DFT results

We ran the Boltzmann equation for a metal (r2SCAN, scaled by Ziman's formula, with PBEsol's spin-orbit correction) on ordered Hf0.5Zr0.5N (P6_3/mmc, no. 194) (spin-orbit: if heavy) and found that its phonon-limited resistivity at 77 K from the Ziman formula (r2SCAN, including any spin-orbit correction) is 3.25 μΩ·cm. We ran the Boltzmann equation for a metal (r2SCAN, scaled by Ziman's formula, with PBEsol's spin-orbit correction) on SnLu2C (R-3m, no. 166) (spin-orbit: if heavy) and found that its phonon-limited resistivity at 77 K from the Ziman formula (r2SCAN, including any spin-orbit correction) is 17.31 μΩ·cm. We ran the Boltzmann equation for a metal (r2SCAN, scaled by Ziman's formula, with PBEsol's spin-orbit correction) on Al5ZrHfSi (Imm2, no. 44) and found that its phonon-limited resistivity at 77 K from the Ziman formula (r2SCAN, including any spin-orbit correction) is 1.41 μΩ·cm. We ran the Boltzmann equation for a metal (r2SCAN, scaled by Ziman's formula, with PBEsol's spin-orbit correction) on BaAu2 (P6/mmm) (spin-orbit: if heavy) and found that its phonon-limited resistivity at 77 K from the Ziman formula (r2SCAN, including any spin-orbit correction) is 4.66 μΩ·cm. We ran the Boltzmann equation for a metal (r2SCAN, scaled by Ziman's formula, with PBEsol's spin-orbit correction) on Ga4ZnTaHfSi (Pmm2, no. 25) (spin-orbit: if heavy) and found that its phonon-limited resistivity at 77 K from the Ziman formula (r2SCAN, including any spin-orbit correction) is 2.17 μΩ·cm. When TiTaC2 (P4/mmm) is calculated with the Boltzmann equation for a metal (r2SCAN, scaled by Ziman's formula, with PBEsol's spin-orbit correction), the phonon-limited resistivity at 77 K from the Ziman formula (r2SCAN, including any spin-orbit correction) is 1.44 μΩ·cm. When ditantalum nitride (Pnnm, no. 58) (spin-orbit: if heavy) is calculated with the Boltzmann equation for a metal (r2SCAN, scaled by Ziman's formula, with PBEsol's spin-orbit correction), the phonon-limited resistivity at 77 K from the Ziman formula (r2SCAN, including any spin-orbit correction) is 3.60 μΩ·cm. When Au2Pd2Lu (Cmmm, no. 65) (spin-orbit: if heavy) is calculated with the Boltzmann equation for a metal (r2SCAN, scaled by Ziman's formula, with PBEsol's spin-orbit correction), the phonon-limited resistivity at 77 K from the Ziman formula (r2SCAN, including any spin-orbit correction) is 1.99 μΩ·cm.